{"formula": "Na3AlRu2Si2O12", "sg": "I4_1/acd, no. 142", "xc": "r²SCAN", "largest atomic moment [μB]": 1.51, "magnetisation [T]": 0.00, "lead of parallel spins over the best other order [meV per magnetic atom]": -50}